Calculated properties

Cu3SnF8 (space group No. 21) / r2SCAN / minimum Cu–F interatomic distance: 1.94 Å / minimum Sn–F interatomic distance: 1.97 Å
KNa2Mg2H7 (space group I4/mmm) / r2SCAN+rVV10 / minimum Mg–H interatomic distance: 1.94 Å / minimum Na–H interatomic distance: 2.21 Å / minimum K–H interatomic distance: 2.74 Å
Sr2Cu3AgAs4 (space group P-4m2) / r2SCAN / minimum Cu–As interatomic distance: 2.43 Å / minimum Ag–As interatomic distance: 2.63 Å / minimum Sr–As interatomic distance: 3.28 Å
Co3Ir (space group No. 25) / r2SCAN / shortest Co–Co bond length: 2.48 Å / minimum Co–Ir interatomic distance: 2.54 Å
C12H13Br2OP (space group No. 9) / r2SCAN+rVV10 / minimum C–H interatomic distance: 1.08 Å / shortest C–C bond length: 1.36 Å / minimum P–O interatomic distance: 1.48 Å / minimum C–Br interatomic distance: 2.00 Å
MgCoSb (space group No. 129) / r2SCAN / minimum Co–Sb interatomic distance: 2.58 Å / minimum Mg–Co interatomic distance: 2.72 Å
SnTaNbO6 (space group Cm) / r2SCAN / minimum Nb–O interatomic distance: 1.78 Å / minimum Ta–O interatomic distance: 1.86 Å / minimum Sn–O interatomic distance: 2.18 Å
Sc4TiCo5 (space group No. 123) / r2SCAN / minimum Ti–Co interatomic distance: 2.59 Å / minimum Sc–Co interatomic distance: 2.68 Å
CaCuO2 (space group No. 65) / r2SCAN / minimum Cu–O interatomic distance: 1.86 Å / minimum Ca–O interatomic distance: 2.32 Å
CaAg3Ni4O12 (space group No. 204) / r2SCAN+U / minimum Ni–O interatomic distance: 1.94 Å / minimum Ag–O interatomic distance: 2.00 Å / minimum Ca–O interatomic distance: 2.57 Å
B8 beryllium selenide / r2SCAN / minimum Be–Se interatomic distance: 2.46 Å
LaSc2Cu2Ga2 (space group No. 166) / r2SCAN / minimum Cu–Ga interatomic distance: 2.51 Å / minimum Sc–Cu interatomic distance: 2.73 Å / minimum La–Ga interatomic distance: 3.32 Å
Sc2TiRu3 (space group No. 123) / r2SCAN / minimum Ti–Ru interatomic distance: 2.66 Å / minimum Sc–Ru interatomic distance: 2.74 Å
Cu3Te4 (space group No. 12) / r2SCAN / shortest Cu–Cu bond length: 2.65 Å / minimum Cu–Te interatomic distance: 2.68 Å
AgInBi (space group F-43m) / r2SCAN+rVV10 / minimum Ag–Bi interatomic distance: 2.95 Å / minimum Ag–In interatomic distance: 2.95 Å
Sr3Mn2O6 (space group No. 167) / r2SCAN+U / minimum Mn–O interatomic distance: 1.93 Å / minimum Sr–O interatomic distance: 2.52 Å